Calculated properties

formula; symmetry; case; theory; remark; result
Fe₂CoPt₂Ni₃; Pmmm, orthorhombic; under 8 GPa pressure; DFT-PBEsol; -; net magnetic moment 1.3 μB/atom
MnPt4CoNi3; Imm2; -; N12; -; "density of states within about 0.2 eV of the Fermi level 1.097 states/eV per atom; spin polarisation near the Fermi level -35.35 %; largest spin moment on one atom 3.115 μB"
Pb₂ZrSnO₆; Pm, monoclinic; biaxial ε_∥ = +0.75%, (001) plane; SevenNet-l3i5 (machine-learned potential); -; volume 15 Å³/atom
Ca₃N₂; R3̄c, rhombohedral; -; PET-MAD-S 1.6 (machine-learned potential); -; "elastic constant C44 41.41 GPa; Poisson's ratio (Hill average) 0.281; longitudinal speed of sound in a polycrystal 6.817 km/s; transverse speed of sound in a polycrystal 3.761 km/s; elastic Debye temperature 475.1 K"
KTlZn₂P₂; P3̄m1, trigonal; -; DFT-r2SCAN; -; hole mass (harmonic mean over directions) 0.224 m_e
Al₂TaN₃O; Immm, orthorhombic; -; DFT-PBEsol; -; volume 12 Å³/atom
YbRuO₃; Pnma, orthorhombic; -; r2SCAN+rVV10; -; calculated band gap 0.0 eV
Ca3LaPd4; P4/mmm; -; DFT-r2SCAN; -; bulk modulus 61 GPa
AgCdSbSe₂; P2₁/m, monoclinic; -; WC; doubtful: it includes the strain energy of another functional's geometry; formation energy -0.1 eV/atom
Co₄AgRu₅; P4/mmm, tetragonal; uniaxial strain ∥ [100]: +2%; DFT-PBEsol; doubtful; net magnetic moment 0.4 μB/atom
VCu2; Cmcm; -; DFT-r2SCAN; -; density of states within about 0.4 eV of the Fermi level 0.754 states/eV per atom
YTiF6; Fm-3m; +1% biaxial strain in the (110) plane; PET-OMat-S (machine-learned potential); -; "energy relative to the unstrained cell 1.441 meV/atom; mean in-plane stress, positive in tension 1.259 GPa"